r²SCAN molecular dynamics run on Si0.5Ge0.5(100)-p(2×2) (clean, buckled dimers), one impact of a neutral 35 eV Ar atom, incident along the normal, aimed at a point 0.1 Å from the middle of the widest gap between the top atoms, on a line that passes 0.51 Å from Ge 2.9 Å below the top and 1.52 Å from Ge 4.3 Å below the top, slab at 0 K, depths below the host's highest atom, negative above it (remark: one trajectory, not a mean) finished: nearest-neighbor distance of the projectile at t = 1 fs = 3.89 Å, nearest-neighbor distance of the projectile at t = 6 fs = 3.56 Å, nearest-neighbor distance of the projectile at t = 11 fs = 3.04 Å, nearest-neighbor distance of the projectile at t = 16 fs = 2.60 Å, nearest-neighbor distance of the projectile at t = 21.2 fs = 2.26 Å, nearest-neighbor distance of the projectile at t = 26.8 fs = 1.90 Å
r²SCAN molecular dynamics run on clean W(110) surface, one impact of a neutral 5 eV F atom, incident along the normal, on a line that passes 0.87 Å from W at the top and 0.84 Å from W 2.1 Å below the top, slab at 0 K, depths below the host's highest atom, negative above it (remark: one trajectory, not a mean) finished: nearest-neighbor distance of the projectile at t = 1.1 fs = 3.13 Å, nearest-neighbor distance of the projectile at t = 8.3 fs = 2.53 Å, nearest-neighbor distance of the projectile at t = 15 fs = 1.93 Å, nearest-neighbor distance of the projectile at t = 22.4 fs = 1.46 Å, nearest-neighbor distance of the projectile at t = 23.7 fs = 1.47 Å, nearest-neighbor distance of the projectile at t = 32 fs = 2.03 Å